2H-tungsten diselenide, tantalum on the tungsten site complexed with a hydrogen interstitial, 2H polytype, at the measured lattice, charge 0, atom: W with 1 H at 1.89 Å and 6 Se at 2.52 to 2.56 Å, 1.9 Å from the defect by PBEsol ΔSCF on r2SCAN geometries (remark: such values missed their lab check, which had only other elements) -> W 4f core-level shift relative to the perfect crystal 0.29 eV
[Mg(NO3)(H2O)5]⁺(aq) = [Mg(NO3)(OH)(H2O)4](aq) + H⁺(aq), ligand, in any protonation state: nitrate by ωB97M-V/C-PCM//B3LYP-D4 with no outer waters and a literature proton hydration energy (remark: the same calculation in ωB97M-V/SMD missed its lab check) -> ionisation constant pKa at 25 °C 11.6
an As vacancy with added N near the interface of Al2O3 on As-terminated GaAs(001), 0.7 Å into the GaAs from interface 1, the upper As-terminated (001) face of GaAs against Al2O3 by HISS (remark: one site in one model; includes a wider rearrangement of the stack; the defect moves or rebonds away from this site; not checked against measurements) -> ΔE_rxn for passivation at E_F = (E_C + E_V)/2 of GaAs (molecular N2 reservoir, negative = exothermic) -1.62 eV, defect passivation reaction energy from NH3 evolving 3/2 H2, exothermic negative, E_F at midgap of GaAs -0.40 eV
wurtzite aluminum nitride, titanium on the aluminum site complexed with zirconium on the aluminum site, net charge -2 e by DFT (r2SCAN) (remark: such values missed their lab check) -> ΔE_B(N 1s) w.r.t. perfect bulk (initial-state approx., 1 atom, 1.6 Å from defect center) -1.93 eV, ΔE_B(N 1s) w.r.t. perfect bulk (initial-state approx., 1 atom, 2.0 Å from defect center) -1.05 eV, ΔE_B(N 1s) relative to the perfect crystal (initial state, mean of 2 atoms 2.8 Å from the defect centre) -1.50 eV, ΔE_B(N 1s) w.r.t. perfect bulk (initial-state approx., 1 atom, 2.9 Å from defect center) -1.19 eV, ΔE_B(N 1s) w.r.t. perfect bulk (initial-state approx., 1 atom, 3.0 Å from defect center) -1.19 eV, ΔE_B(N 1s) w.r.t. perfect bulk (initial-state approx., 1 atom, 3.6 Å from defect center) -1.27 eV
gaseous Ti(NMe2)2(OSiH3), name: bis(dimethylamido)(siloxo)titanium by ωB97M-V//ωB97X-D3(BJ) (remark: not checked against measurements; a ground state's spin is unsure) -> EA_ad 0.26 eV
initially bare tetragonal SrTiO3(001), SrO-ended, after replacing 0.8 O per nm² by S, reaction O(surface) + H2S(g) → S(surface) + H2O(g), surface unit cell of 1.21 nm² by r2SCAN+rVV10 (remark: not checked against measurements) -> average reaction energy from zero to this coverage -1.36 eV
AlH(hfac) adsorbed on Al/Cu-terminated θ-CuAl2(101), hfac: hexafluoroacetylacetonate by rev-vdW-DF2 (remark: this method missed its lab check) -> formation energy with Al(s), H2O(g), CH4(g), HF(g) and H2(g) as reference species 6.68 eV
SiH2(NEt2)2 adsorbed on bare β-Si3N4(0001), coverage 0.67 per nm², intact by ωB97M-V//r2SCAN+rVV10 (remark: not checked against measurements; partly dissociated, with a bond stretched by over 18%; the surface is metastable, as it has a lower form; at best metastable, as a reacted form is lower in r2SCAN+rVV10) -> adsorption energy, defined as E(adsorbate/surface) − E(surface) − E(free adsorbate) -4.95 eV
clean Ge(100)-p(2×2) surface with asymmetric dimers, Si atom (bonded to H and 3 C) of intact adsorbed SiHMe3, surface coverage 0.78 nm⁻² by HSE06 ΔSCF on r2SCAN+rVV10 geometries (remark: not checked against measurements) -> core-level Si 2p3/2 binding-energy shift (relative to Si bonded to H and 3 C in gaseous SiHMe3) -0.35 eV
reaction H2O* + O* → 2 OH* on Mo(110) precovered with 8.0 O per nm², 1.12 nm² surface supercell by harmonic transition-state theory on RPBE//rev-vdW-DF2 (remark: the layer rearranges into a higher form than its reference, and a lower one may exist) -> base-10 logarithm of the per-site forward rate constant in s⁻¹ at 200 °C and unit coverages 7.0, base-10 logarithm of the per-site forward rate constant in s⁻¹ at 300 °C and unit coverages 8.0, base-10 logarithm of the per-site forward rate constant in s⁻¹ at 400 °C and unit coverages 8.6, log10 k_b (s⁻¹ per site, unit coverages) at 300 °C 7.4
4H-silicon carbide (P6_3mc, No. 186), cadmium on the silicon site, 4H polytype, charge -2, on the Si site with 4 C at 1.88 to 1.89 Å, atom: Si with 4 C at 1.81 to 1.91 Å, 3.1 Å from the defect by PBEsol ΔSCF on r2SCAN geometries (remark: such values missed their lab check; the frozen core may make Si's shifts 10 to 20% too large) -> ΔE_B(Si 2p) relative to the same site in the perfect lattice -0.97 eV, ΔE_B(Si 2p) relative to the perfect-crystal Si site average -0.95 eV
gas-phase formation of SiH2IOCH(CH3)2 and HI from SiH2I2 and CH3CH(CH3)OH by protonolysis by PW6B95-D3(BJ)//ωB97X-D3(BJ) -> enthalpy change from reactants to products at 298 K -26.3 kJ mol⁻¹
bilayer of BiTeBr (Br-Bi-Te from the bottom) on BiTeBr (Te-Bi-Br from the bottom) with its upper layer shifted 5/12 of the cell's long diagonal from AbC CbA stacking, sites lettered from the bottom, anions in capitals, AbC AcB is at 1/3 by r2SCAN+rVV10 (remark: not checked against measurements) -> energy difference relative to the AbC AcB stacking configuration 11.10 meV per unit cell, distance from the top atomic plane of the lower layer to the bottom atomic plane of the upper layer 3.072 angstrom, potential step (top vacuum minus bottom vacuum) -10.8 mV
In-Ga-O in the amorphous phase (In:Ga at. ratio 1:5), Ga atom (bonded to 5 O at 1.88 to 2.03 Å), pristine structure from quench run 3 by LAK on r2SCAN geometries (remark: such values missed their lab check; a learned potential made the glass) -> C_Q(⁷¹Ga) 10.0 MHz
Pd2Al3 (P-3m1, No. 164), freestanding 2.06-nm-thick (0001)-oriented thin film, 20-atomic-layer slab, Al-terminated on both sides, unrelaxed spacing of 1.02 Å to the subsurface Pd layer by PBEsol on rescaled r2SCAN geometries -> Fermi-level DOS per atom 0.202 states/(eV atom)
iridium (Fm-3m, No. 225), (111) cleavage through a layer of substitutional As on Ir sites, arsenic sheet concentration 3.91/nm², equivalent to 1 in every 4 primitive planar cells, neutral supercell, split at an interlayer distance of 2.22 Å by r2SCAN+rVV10 on r2SCAN geometries (remark: the same calculation in r2SCAN missed its lab check) -> change in relaxed work of separation per As atom (bulk-to-surface segregation energy, negative if embrittling) -1.86 eV, relative change in relaxed cleavage energy compared with the pristine crystal -19.7 %
amorphous In-Ga-Zn-O (In:Ga:Zn = 1:2:1), 99 O atoms, pristine structure from quench run 8 by DFT (r2SCAN) (remark: not checked against measurements; a learned potential made the glass) -> average initial-state O 1s binding energy shift of the 15 atoms bonded to 2 Ga and 1 Zn, relative to the average over all O atoms -0.12 eV, average initial-state O 1s binding energy shift of the 4 atoms bonded to 2 Ga and 2 Zn, relative to the average over all O atoms 0.44 eV, average initial-state O 1s binding energy shift of the 7 atoms coordinated by 3 Ga, relative to the average over all O atoms 0.03 eV, average initial-state O 1s binding energy shift of the 7 atoms bonded to 2 In and 1 Ga, relative to the average over all O atoms -0.40 eV, average initial-state O 1s binding energy shift of the 5 atoms bonded to 2 In and 2 Ga, relative to the average over all O atoms 0.16 eV, mean initial-state O 1s BE of the 6 atoms with a first shell of 2 In, 1 Ga and 1 Zn minus that of all O atoms -0.04 eV
amorphous In-Ga-Zn oxide (In:Ga:Zn = 3:2:1), O atom (neighbours Ga at 1.91 Å (which has 5 O), In at 2.08 Å (5 O), In at 2.12 Å (6 O)), defect-free, quenched sample 3, 1 eV broadening, energy scale calibrated to ZnO's measured peak by LAK with a full core hole on r2SCAN geometries (remark: such values missed their lab check; a learned potential made the glass) -> leading-edge position of the O K-edge XAS at σ_abs = 0.25 Mb 531.62 eV, normalized first moment of the O K-edge XAS spectrum over 528–548 eV 538.70 eV, photon energy of the 1st of 3 absorption maxima at the oxygen K edge 533.6 eV, O K-edge photoabsorption peak location (no. 2 of 3) 539.6 eV, energy of the 3rd of 3 absorption maxima at the oxygen K edge 546.5 eV
W on Hf's site near the interface of amorphous HfO2 on monolayer WS2, 2.3 Å into the amorphous HfO2 from interface 1, at a site bonded to 6 O by TASK (remark: one site in one model; not converged with the cell's size; the same calculation in HSE06 missed its lab check) -> effective electron correlation energy, U_eff, of the defect in charge state +1 -0.21 eV
wurtzite zinc(II) oxide (P6_3mc, No. 186), copper on the zinc site complexed with gallium on the zinc site, charge 0, atom: O with 1 Ga at 1.88 Å and 3 Zn at 2.01 to 2.03 Å, 1.9 Å from the defect by DFT (r2SCAN) -> ground-state partial charge on oxygen from Bader analysis -1.29 e, Δq_Bader(O) relative to the pristine bulk -0.02 e
vacancy-compensated In-doped HfO2 (monoclinic, P21/c) with 6.25% In on cation sites and 1.56% vacancies on O sites, lattice-matched to the polar phase's (001) plane under -2% biaxial strain, own minimum-energy orientation, cation disorder from a single Hf30In2O63 SQS by HSE06 on r2SCAN+rVV10 geometries (remark: not checked against measurements) -> ΔE relative to the polar Pca2_1 film -55.2 meV per formula unit
In-Ga-O in the amorphous phase (In:Ga at. ratio 1:2), In atom (bonded to 6 O at 2.05 to 2.28 Å), pristine structure from quench run 7 by r2SCAN with semicore states (remark: such values missed their lab check, which had only other elements; a learned potential made the glass) -> C_Q(¹¹⁵In) -233 MHz
reaction Hf(N(CH3)2)3Cp(NH)* → Hf(HN(CH3)2)(N(CH3)2)2CpN* on Hf/N-terminated HfN(100) by optB88-vdW//rev-vdW-DF2 (remark: the same calculation in rev-vdW-DF2 missed its lab check) -> activation energy from the adsorbed reactant 2.86 eV
tantalum hemicarbide (P-3m1, No. 164), rhenium on the tantalum site by DFT (r2SCAN) -> Re Bader charge -0.16 e, Re site moment, m(Re) 0 μ_B, trace of the relaxation volume tensor -3.3 Å^3, closest Re-C contact 2.15 angstrom
rutile SnO2 (P42/mnm), Zn on Sn's site next to interstitial H, charge 0, spin 1/2, about C1 symmetry, nucleus: Sn with 6 O at 2.01 to 2.15 Å, 2.15 Å from the atom with the most spin by hybrid DFT (HSE06) -> integrated spin magnetization in the atom's Voronoi volume -0.006 electrons, l = 0 projected spin population in the atom's PAW sphere -0.004 electrons, spin-up minus spin-down p occupation in the atom's PAW sphere -0.007 electrons, N_d↑ − N_d↓ in the atom's PAW sphere -0.002 electrons, atomic f spin population ρ_f (PAW sphere) 0.001 electrons
P_Si in ScSi(010) (Sc-terminated, site depth 5.4 Å), axes labelled so that c < a < b by rev-vdW-DF2 (remark: run without spin, though it may be magnetic) -> vertical position of P above the clean surface's outermost atoms -5.35 angstrom, off-site relaxation distance of phosphorus 0.04 angstrom, shortest P–Si distance 2.50 angstrom, shortest P–Sc distance 2.69 angstrom, q_Bader(P) -1.67 e, Δr_max (host atoms) 0.04 angstrom
complex ion [Ru(NH3)6(H2O)]⁴⁺ dissolved in water, capped-trigonal-prismatic coordination, singlet spin state by ωB97M-V/SMD//B3LYP-D4 with 12 explicit outer waters -> intrinsic atomic orbital charge summed over the explicit outer waters 0.70 e
Ga-Zn-O in the amorphous phase (Ga:Zn at. ratio 1:1), Ga atom (bonded to 4 O; 3.98 Å from the defect) at an O vacancy holding two H (charge +2; as one H on metal and a hydroxyl; the missing O was bonded to 1 Ga and 2 Zn; nearest metals Ga at 1.7 Å, Zn at 2.1 Å, Zn at 2.1 Å, Zn at 2.9 Å and Zn at 3.8 Å) by DFT (r2SCAN) (remark: such values missed their lab check; a learned potential made the glass) -> C_Q(⁷¹Ga) 13.7 MHz, EFG asymmetry parameter η 0.85
beta-Ga2O3 (C2/m), Tc on Ga's site, charge +1, spin 3/2, on the Ga site with 6 O at a mean 2.00 Å, about Cs symmetry, nucleus: Ga with 4 O at 1.82 to 1.86 Å, 3.38 Å from the atom with the most spin, mean of 2 alike, the lower in isotropic coupling's size of 2 such by PBEsol on HSE06 geometries (remark: the isotropic part lacks core polarization) -> Fermi contact term for ⁶⁹Ga 14.9 MHz, ⁶⁹Ga anisotropic hyperfine parameter b (A∥ = a + 2b) 1.20 MHz
unsupported (100) nanosheet comprising 6 cationic layers of antipolar Pbca-HfO2, indexed in a 10.0 × 5.2 × 5.0 Å basis, double-sided NH3 adsorption, 2 per side per 26 Å² cell by r2SCAN on r2SCAN+rVV10 geometries (remark: not checked against measurements; the bare film is only metastable) -> total-energy change on adsorption per NH3 added to the pristine slab (negative if stabilizing) -1.285 eV
gas-phase protolysis of the Ta–Cp bond in TaCp(CO)4 by HCl, giving TaCl(CO)4 + CpH by ωB97M-V//ωB97X-D3(BJ) -> Eckart tunnelling correction κ for the highest-energy TS at 100 °C 1, Eckart tunnelling correction κ for the highest-energy TS at 200 °C 1, Eckart tunnelling correction κ for the highest-energy TS at 300 °C 1, Eckart tunnelling correction κ for the highest-energy TS at 400 °C 1
amorphous In-Ga-Zn-O (In:Ga:Zn = 2:1:3), O atom (bonded to 2 Ga and 1 Zn at 1.84 to 1.97 Å), pristine structure from quench run 5 by LAK on r2SCAN geometries (remark: such values missed their lab check; a learned potential made the glass) -> ¹⁷O quadrupole coupling constant (C_Q) 2.85 MHz